Computed values

otherwise H-covered Si(001)-2×1, reaction Ga(CH3)2* + H* → GaCH3* + CH4(g) (elimination from an adsorbed fragment; the group's CH3 leaves with the other site's H, and its Ga atom bonds to that site) at neighbouring atoms of two dimers in one row (Si-Ga(CH3)2 and Si-H), 2.36 nm² cell by r2SCAN+rVV10 -> Δμ<sub>z</sub> per cell at the TS relative to the surface before reaction (z along the outward normal) 0.20 e Å, Hirshfeld charge on the reacting Si atom in the transition state -0.03 e, Hirshfeld charge on the reacting H atom in the transition state 0.00 e, Hirshfeld charge on the reacting Ga atom in the transition state 0.31 e, Hirshfeld charge on the reacting C atom in the transition state -0.17 e, change in outward dipole moment per cell from the pre-reaction to the post-reaction surface (any gaseous product removed) -0.02 e Å